## surface reaction TiI4* + AlCl2* → AlCl2I* + TiI3* on the Al-terminated γ-TiAl(110) surface
rev-vdW-DF2 results
remark: this method puts whole depositions too far uphill; an adsorbed state has a lower form, perhaps behind a barrier
energy change of the surface reaction, each species adsorbed on its own: -1.51 eV

## AlN(10-10), with one NH2 on each top Al and one H on each top N, reaction N-AlMe2* + NH2 → N-AlMe(CH2)* + NH3 (hydrogen abstraction by a radical; following N-H* + AlMe3 → N-AlMe2* + CH4; the grafted Al is bonded to one N and one NH2 of the surface), 0.93 nm² cell
RPBE//r²SCAN+rVV10 results
remark: not checked against measurements
reaction barrier with respect to the adsorbed initial state: 0.12 eV
E(TS) − E(separated reactants): 0.13 eV
reverse barrier from the adsorbed products: 0.63 eV
overall energy barrier including desorption (largest rise from any state to a subsequent one): 0.13 eV

## wurtzite ZnO with Mg on 33.3% of the cation sites, (0001) film at +3% biaxial strain, one quasi-random Zn32Mg16O48 cell
r²SCAN+rVV10 results
remark: not checked against measurements
squared thickness-mode coupling factor k_t²: 33.8 %

## bare Ge(111), with adatoms and rest atoms (2×2), surface Ge atom (bonded to 3 Ge; 0.7 Å below the surface's top heavy atom; one of 3 alike)
HSE06 ΔSCF on r²SCAN+rVV10 geometries results
remark: the real surface's full reconstruction is left out; a 3p hole stands in for the 3d one
Ge 3d5/2 binding energy (referenced to the vacuum level, calibrated to one measured line): 33.06 eV
Ge 3d5/2 binding energy shift relative to the substrate peak: -0.77 eV

## a-InGaZnO4 at a low density of 5.53 g/cm³, O atom (neighbours Ga at 1.85 Å (which has 4 O), Zn at 2.06 Å (5 O), In at 2.18 Å (5 O); 1.74 Å from the defect) at an O vacancy (charge +2; the missing O was bonded to 2 In and 2 Zn; nearest metals In at 2.0 Å, Zn at 2.5 Å, In at 2.6 Å, Zn at 3.1 Å and Zn at 3.3 Å)
LAK ΔSCF on r²SCAN geometries results
remark: not checked against measurements; a learned potential made the glass; includes a lasting rearrangement of the glass; without the cell's charged background, about 0.2 eV higher per unit of positive charge
O 1s binding energy relative to the average for oxygen in the defect-free film: 0.03 eV

## gas-phase dissociative ionization e⁻ + InEt2Cl → InEtCl⁺ + C2H5 + 2 e⁻
ωB97M-V//ωB97X-D3(BJ) results
remark: not checked against measurements
0 K thermochemical threshold energy: 9.24 eV

## reaction of adsorbed Mo(NH3)F4 to form adsorbed Mo(NH2)(HF)F3 at the molybdenum/nitrogen-terminated (001) face of beta-phase Mo2N
r²SCAN+rVV10//rev-vdW-DF2 results
remark: the same calculation in rev-vdW-DF2 missed its lab check; may include the slab's own magnetism
activation barrier relative to the adsorbed reactant: 1.18 eV

## reaction NH3* → NH2* + H* on Si-terminated ZrSi2(021) (axes c < a < b)
harmonic transition-state theory on optB88-vdW//rev-vdW-DF2 results
remark: the same calculation in rev-vdW-DF2 missed its lab check on barriers
base-10 logarithm of the forward reaction rate constant in s⁻¹ at 200 °C: 4.5
base-10 logarithm of the forward reaction rate constant in s⁻¹ at 300 °C: 5.9
base-10 logarithm of the forward reaction rate constant in s⁻¹ at 400 °C: 6.8
log10 of the backward rate constant in site⁻¹ s⁻¹ at 300 °C and unit coverages: -4.0
log10 of the probability of reaction per surface impingement from the gas at 300 °C: -2.3

## slab model of the tetragonal ZrO2 (112) surface (P42/nmc, free-standing, 8 cation layers), indices for (a, b, c) = (3.6, 3.6, 5.2) Å, 1 H2O(ads) per 37 Å² on each side
r²SCAN+rVV10 results
remark: not checked against measurements; it may have no barrier to the lower form; only metastable
⟨q_Bader⟩ of cations in cation layer 1 (surface layer = 1, average of both faces): 2.65 e
⟨q_Bader⟩ of cations in cation layer 2 (surface layer = 1, average of both faces): 2.66 e
⟨q_Bader⟩ of cations in cation layer 3 (surface layer = 1, average of both faces): 2.70 e
⟨q_Bader⟩ of cations in cation layer 4 (surface layer = 1, average of both faces): 2.68 e

## the gas-phase reaction BiPhCl2 → BiCl2 + Ph
a collision-limit estimate on PBE0-D3(BJ) results
remark: not checked against measurements
log10 of an upper bound on the high-pressure rate constant in s⁻¹ at 200 °C: -7.4
log10 of an upper bound on the high-pressure rate constant in s⁻¹ at 300 °C: -2.8
log10 of an upper bound on the high-pressure rate constant in s⁻¹ at 400 °C: 0.5

## amorphous In2O3, In atom (with a share of the trapped electrons; neighbours O at 2.12, 2.19, 2.21 and 2.30 Å; nearest metal In at 2.99 Å; 3.92 Å from the defect) at interstitial H (charge -1; as a hydroxyl; nearest metals In at 2.6 Å, In at 2.7 Å, In at 2.7 Å, In at 3.2 Å and In at 3.2 Å)
HSE06 ΔSCF on r²SCAN geometries results
remark: not checked against measurements; a learned potential made the glass; it may ionize in a larger cell; metals trap two of the electrons, and in HSE06 such forms are almost never as stable as charge +1; includes a lasting rearrangement of the glass; without the cell's charged background, about 0.2 eV higher per unit of positive charge
In 3d binding energy relative to the average for indium in the defect-free film: -0.65 eV

## electron-induced heterolytic cleavage SeHF → SeH⁺ + F⁻ in the gas phase
r²SCAN-D4//ωB97X-D3(BJ) results
remark: not checked against measurements
0 K thermochemical threshold energy: 9.79 eV